Calculated properties

Task: estimate the r2SCAN+rVV10 result for SnCsTeSe2 [#2].
Answer: density 4.99 g/cm³, energy above competing phases 12 meV/atom and cohesive energy 3.19 eV/atom

Task: estimate the r2SCAN+rVV10 result for the (0001) face of Sc8C5 [#166].
Answer: work function 4.22 eV

Q: What does DFT-HSE06 give for α-trizinc divanadate?
A: The magnetic moment is 0.00 μB per atom.

Task: estimate the HSE06 with spin-orbit coupling result for Rb2TeSe4 [#12].
Answer: excess of the least direct gap over the band gap by HSE06 with spin-orbit coupling 0.14 eV and narrowing of HSE06's band gap by spin-orbit coupling 0.04 eV

Q: What does r2SCAN+rVV10 give for the (101) surface of chalcopyrite BeSiAs2 [I-42d]?
A: The surface energy is 1.22 J/m².

Task: estimate the DFT-r2SCAN result for InAgK [#63].
Answer: magnetic moment 0.00 μB per atom

Q: What does DFT-r2SCAN give for the (110) surface of KCu9Si4 [I4/mcm] (slab: large)?
A: The adsorption energy of O by r2SCAN is -0.57 eV.

Task: estimate the DFT-r2SCAN result for the (110) face of Zr8N5 [#12].
Answer: surface energy 2.06 J/m²

Task: estimate the DFT-r2SCAN result for the (301) face of Pt8Mn [#139].
Answer: surface energy 1.72 J/m²

Task: estimate the HSE06 with spin-orbit coupling where it matters, over all directions result for orthorhombic calcium hafnium oxide [#62].
Answer: electron effective mass 0.90 electron masses

Q: What does DFT-HSE06 give for Zn2Sn2As3N [C2]?
A: The calculated band gap is 0.28 eV.

Task: estimate the DFT-r2SCAN result for Cu3LaSi2 [#191] (remark: the magnetic order is undecided).
Answer: magnetic moment 0.03 μB per atom

Task: estimate the DFT-r2SCAN result for an isolated V impurity in tantalum heminitride [#162].
Answer: heat of solution of V -0.19 eV, heat of solution of V at saturation 0.29 eV and change of volume by one atom of V -3.7 Å³

Task: estimate the r2SCAN+rVV10 result for Ca2AsI [#166].
Answer: bulk modulus 36 GPa

Q: What does DFT-r2SCAN give for Y2O2(O2) [C2/m]?
A: The electron self-trapping energy is 2.85 eV and the depth of the self-trapped electron's level is 4.46 eV.

Q: What does r2SCAN+rVV10 give for CsSb2Se4 [#2]?
A: The formation energy is -0.61 eV per atom.